Simulation summary

amorphous ternary oxide containing indium and zinc in a mole ratio of 1 to 3, O atom (bonded to 4 Zn; 2.89 Å from the defect) at interstitial H (charge -1; as a hydroxyl; nearest metals Zn at 2.2 Å, Zn at 2.4 Å, Zn at 2.4 Å, Zn at 2.4 Å and Zn at 2.4 Å) by LAK on r²SCAN geometries (remark: such values missed their lab check; a learned potential made the glass; it may ionize in a larger cell; metals trap two of the electrons, and in HSE06 such forms are almost never as stable as charge +1) → ¹⁷O NMR quadrupolar coupling parameter C_Q 1.43 MHz
free-electron attachment to vapor-phase C2F5CH=CH2 with dissociation into CH2CHCF2CF2 and F⁻, parent molecule: 3,3,4,4,4-pentafluoro-1-butene by B2GP-PLYP-D3(BJ)//ωB97X-D3(BJ) (remark: not checked against measurements) → thermochemical onset at 0 K 1.90 eV
gas-phase reaction SeCl(NEt2) → SeCl + NEt2 by a collision-limit estimate on PBE0-D3(BJ) (remark: not checked against measurements) → upper-limit estimate of log10(k∞ / s⁻¹) at T = 200 °C -5.7, upper-limit estimate of log10(k∞ / s⁻¹) at T = 300 °C -1.4, upper-limit estimate of log10(k∞ / s⁻¹) at T = 400 °C 1.6
Cl atom transfer from adsorbed WO2Cl to the Si-terminated (112) surface of tetragonal WSi2, leaving WO2* by rev-vdW-DF2 (remark: the saddle has no imaginary mode on a rigid slab; the surface itself rearranges) → r(W···Cl) of the scissile bond in the transition structure 2.66 Å, net Bader charge of the adsorbate at the transition state -1.93 e, ZPE difference between transition state and initial state -0.01 eV
low-density amorphous InGaZnO4 (5.53 g/cm³), In atom (bonded to 5 O; to 6 O without the defect; 2.52 Å from the defect) at an O vacancy (charge +2; the missing O was bonded to 1 In, 2 Ga and 1 Zn; nearest metals Ga at 2.1 Å, Ga at 2.2 Å, In at 2.5 Å, Zn at 2.8 Å and Ga at 3.7 Å) by DFT-r2SCAN (remark: such values missed their lab check, which had only other elements; a learned potential made the glass) → ¹¹⁵In nuclear quadrupole coupling constant (C_Q) 312 MHz, EFG asymmetry parameter η 0.66
OH-terminated α-quartz SiO2(0001) (9.7 geminal OH per nm²) after uptake of 2.8 HF per nm², 1.44 nm² supercell by r²SCAN+rVV10 (remark: from a provisional projection) → average H–O ICOHP of added H bonded to 1 O -9.23 eV, mean BO(H–O) by ICOBI, added H bonded to 1 O 0.77
gas-phase association complex of WCl5 and cyclo-(NHSiH2NHSiH2) preceding formation of W(NHSiH2NHSiH2Cl)Cl4, doublet; second reactant: a molecular model of a silazane ring of two Si; surface modeled: silicon nitride by r²SCAN-D4//ωB97X-D3(BJ) (remark: not checked against measurements; a structure keeps a stray imaginary mode; strong spin-orbit coupling is left out) → enthalpy minus the summed enthalpies of the isolated reactants, all at 298 K -95.2 kJ/mol
fluorine-passivated wurtzite ZnO(10-10) with 11.9 fluorine atoms per nm², ligand transfer F* + AlCl(CH3)2 → Cl* + AlF(CH3)2, which hands Cl to a top Zn atom (originally bonded to 4 F and 1 O; already with 1 Cl in place of as many F), 1.34 nm² supercell by transition-state theory on r²SCAN+rVV10 (remark: this method missed its lab check on barriers; a higher saddle may lie on the way; a lower path may exist; the products lie above the transition state; the surface is metastable, as it has a lower form) → log10(k/s⁻¹) from the adsorbed state at 150 °C 10.9, log10(k/s⁻¹) from the adsorbed state at 250 °C 11.3, log10(k/s⁻¹) from the adsorbed state at 350 °C 11.5
titanium-doped HfO2, monoclinic P21/c polymorph, 6.25% cation-site doping, polar-phase (001) in-plane lattice, ε∥ = 0%, this phase in its lowest-energy epitaxial orientation, single quasirandom Hf30Ti2O64 supercell by HSE06 on r²SCAN+rVV10 geometries (remark: not checked against measurements) → theoretical bandgap energy (counting any defect levels) 4.7 eV
Ga2O3 in the amorphous state, O atom (bonded to 3 Ga at 1.87 to 2.02 Å), quenched sample no. 1, free of defects by LAK on r²SCAN geometries (remark: such values missed their lab check; a learned potential made the glass) → ¹⁷O NMR quadrupolar coupling parameter C_Q 4.14 MHz
amorphous ternary oxide containing gallium and zinc in a mole ratio of 1 to 1, O atom (bonded to 1 Ga and 2 Zn; 2.52 Å from the defect) at an O vacancy holding two H (charge +2; as one H on metal and a hydroxyl; the missing O was bonded to 2 Ga and 1 Zn; nearest metals Ga at 1.7 Å, Ga at 2.1 Å, Zn at 2.2 Å, Zn at 3.3 Å and Zn at 3.5 Å) by HSE06 on r²SCAN geometries (remark: such values missed their lab check; a learned potential made the glass) → ¹⁷O NMR quadrupolar coupling parameter C_Q 4.78 MHz
gaseous ZnPh, name: phenylzinc by ωB97X-D3(BJ) → Zn–C distance (center to ligand) 2.001 Å
gas-phase oxidative addition Ir(hfac)(CO) + SiH4 → IrH(SiH3)(hfac)(CO), hfac: hexafluoroacetylacetonate by PBE0-D3(BJ)//ωB97X-D3(BJ) (remark: the same calculation in ωB97M-V missed its lab check on transition metals' reaction enthalpies) → enthalpy of reaction at 298 K -256.4 kJ/mol
clean Al(111), Cl atom (bonded to Zr; one of 2 alike) of intact adsorbed ZrCl4, surface coverage 0.91 nm⁻² by RPBE ΔSCF on r²SCAN+rVV10 geometries (remark: its lab check passed, but had no case like this) → Cl 2p3/2 binding energy (referenced to the Fermi level, calibrated to one measured line) 198.30 eV
transfer of one H atom from adsorbed cyclo[CH2CHCHCHCHCH] to the Ir(111) surface to leave adsorbed C6H6 by rev-vdW-DF2 → r(C···H) of the scissile bond in the transition structure 1.50 Å, magnitude of the imaginary vibrational wavenumber at the saddle point, slab kept rigid 803 cm-1, net Bader charge of the adsorbate at the transition state -0.04 e, ZPE difference between transition state and initial state -0.13 eV
cluster of 2 Mo atoms on a MoTe2 monolayer, unreacted with the surface by DFT-PBEsol (remark: the same calculation in r2SCAN+rVV10 missed its lab check; rests on an intact structure that is metastable against reacting with the surface) → energy of the heaped or upright form less the flat-lying form 0.30 eV
diamond cubic Si (space group Fd-3m), B on Si's site next to Zn on Si's site, charge 0, spin 1/2, about Cs symmetry, nucleus: Si with 4 Si at 2.36 to 2.37 Å, 3.81 Å from the atom with the most spin, mean of 2 alike, the higher in isotropic coupling's size of 2 such by PBEsol on HSE06 geometries (remark: the ground state is unsure; probably depends on the cell's size) → atomic spin population (Voronoi partitioning) 0.024 electrons
the Ru vacancy on hcp Ru(10-12), ideal cut, lowest-energy termination by r²SCAN + transition-state theory with r²SCAN vibrations (remark: this method missed its lab check on pure metals' adatoms; uses lower magnetic states in which it wasn't relaxed) → log10 D of the defect itself, not weighted by its concentration, in cm²/s at 300 °C along [010] -12.6, log10 of the surface mass-transport diffusivity δD (cm³/s) at 100 °C along [010] -37.0, log10 of the surface mass-transport diffusivity δD (cm³/s) at 300 °C along [010] -27.7, log10 of the surface mass-transport diffusivity δD (cm³/s) at 400 °C along [010] -25.1
cubic AlNi (space group Pm-3m), O atoms dispersed at random in the lattice interstices, mean over directions with stationary atoms, 11.8 defects for every 100 sites of the host lattice by PBEsol + Kubo-Greenwood (remark: not checked against measurements) → residual electrical resistivity 122 μΩ·cm, ratio of residual resistivity ρ0 to defect content 10 μΩ cm per % of sites
gas-phase dissociation Ru(dmbd)⁺ → Ru⁺ + dmbd, dmbd: 2,3-dimethylbutadiene by ωB97M-V//ωB97X-D3(BJ) (remark: not checked against measurements; unsure, as CCSD(T) disagrees; an atom's spin-orbit lowering may be too small) → dissociation energy (T = 0 K) 3.21 eV
bixbyite In2O3, N–N complex (N_O–N_O), +3 charge state, S = 1/2, symmetry close to C1 by DD-PBE0 on HSE06 geometries → total indium spin population 0.07 electrons, total nitrogen spin population 0.84 electrons, total oxygen spin population 0.09 electrons
2H-WSe2 (P63/mmc) with Nb on 12.5% of the W sites (2.0×10²¹ cm⁻³), bulk layered crystal, periodic array of neutral dopants, at the undoped r2SCAN+rVV10 lattice, no spin-orbit coupling by HSE06 on r²SCAN+rVV10 geometries (remark: not checked against measurements) → total moment μ_tot per dopant 0.31 μB, site-projected magnetic moment of Nb 0.07 μB, magnetic moment on the neighbours of Nb 0.01 μB
cubic AlRu (space group Pm-3m), freestanding 0.75 nm (100) film, 5 atomic layers thick, Al-terminated top and bottom, current in the [011] direction at 300 K by PBEsol + non-self-consistent spin-orbit coupling on rescaled r²SCAN geometries (remark: not checked against measurements) → ballistic conductance per width G/W at -0.2 eV relative to the Fermi level 6.02 G₀/nm, ballistic conductance per width G/W at -0.1 eV relative to the Fermi level 5.30 G₀/nm, ballistic conductance per width G/W at +0.1 eV relative to the Fermi level 4.29 G₀/nm, ballistic conductance per width G/W at +0.2 eV relative to the Fermi level 4.04 G₀/nm
vapor-phase conversion of NbBr5 and CH3 into NbBr4 and CH3Br by an abstraction mechanism by ωB97X-D3(BJ) → ΔS‡(298 K, 1 bar) relative to separated reactants on the doublet surface -121.7 J/(mol K), ΔZPVE from the separated reactants to the doublet TS 8.1 kJ/mol
gas-phase reaction Hf(NEtMe)(OMe)3 → Hf(NHMe)(OMe)3 + C2H4 by transition-state theory on PBE0-D3(BJ) (remark: not checked against measurements) → common logarithm of the unimolecular rate coefficient in the high-pressure limit (s⁻¹), 200 °C -17.7, common logarithm of the unimolecular rate coefficient in the high-pressure limit (s⁻¹), 300 °C -12.3, common logarithm of the unimolecular rate coefficient in the high-pressure limit (s⁻¹), 400 °C -8.5
the gas-phase dissociative ionization e⁻ + ZrCp2Me2 → ZrCp2Me⁺ + CH3 + 2 e⁻ by ωB97M-V//ωB97X-D3(BJ) (remark: not checked against measurements) → thermochemical onset at 0 K 8.35 eV
Si dangling bond (backed by two Ge and one O) with P in place of the Si near the interface of HfO2/SiO2 on Si0.75Ge0.25(001) strained to Si, 0.4 Å into Si0.75Ge0.25 from interface 4, bottom Si0.75Ge0.25 (001) face / SiO2 by HISS (remark: one site in one model; shallow levels aren't counted) → charge state stable throughout the band gap of Si0.75Ge0.25 0.00 e
gaseous Mo(NMe2), name: (dimethylamido)molybdenum by ωB97M-V without VV10//ωB97X-D3(BJ) (remark: not checked against measurements) → static electronic polarizability (αxx + αyy + αzz)/3 15.8 Å3
amorphous phase of In-Ga-Zn-O with 3:1:2 cation stoichiometry, Zn atom (bonded to 4 O; 3.67 Å from the defect) at interstitial H (charge -1; as a hydroxyl; nearest metals In at 2.6 Å, In at 2.7 Å, In at 3.0 Å, In at 3.0 Å and In at 3.1 Å) by DFT-r2SCAN (remark: not checked against measurements; a learned potential made the glass; the structure isn't a minimum in HSE06; it may ionize in a larger cell; metals trap two of the electrons, and in HSE06 such forms are almost never as stable as charge +1; includes a lasting rearrangement of the glass; without the cell's charged background, about 0.2 eV higher per unit of positive charge; with the core hole its sign may differ) → Zn 1s XPS binding energy shift (initial-state approximation) referenced to the mean of all Zn sites in the defect-free film -0.08 eV, ΔEB(Zn 1s, initial state) with respect to the same site in the defect-free cell -0.10 eV
monoclinic HfO2 (space group P21/c), C–Mg complex (C_O–Mg_Hf), charge +2, at a 3-fold site of O, C1 symmetry, local vibrational mode: the 2nd highest of 3, mainly a stretch of O-C by DFT-r2SCAN → mode kinetic energy fraction on the defect C 0.60, mode kinetic energy fraction on O at 1.33 Å from the defect's C 0.33, mode kinetic energy fraction on O at 1.31 Å from the defect's C 0.06
bare, unpassivated (100) TiN, C atom (bonded to 3 H and Si; one of 3 alike) of intact adsorbed SiMe3(OEt), surface coverage 0.86 nm⁻² by RPBE ΔSCF on r²SCAN+rVV10 geometries (remark: not checked against measurements; the hole is probably overscreened in this small cell) → core-level C 1s binding-energy shift (relative to C bonded to 3 H and Si in gaseous SiMe3(OEt), after adding the adsorbate-free surface's work function) -1.50 eV
bare Si(001)-2×1 surface, reaction SiH2Cl2(g) → SiHCl2* + H* (dissociative adsorption) at the two atoms of one dimer (bare Ge and bare Ge), 2.36 nm² supercell by HSE06-D3(BJ)//r²SCAN+rVV10 (remark: r2SCAN+rVV10 missed its lab check on barriers) → transition-state energy relative to the adsorbed state 0.58 eV, ΔE‡ measured from the infinitely separated reactants 0.01 eV, energy barrier of the reverse step 1.88 eV, overall barrier height, largest energy difference between any state and a later, higher one 0.58 eV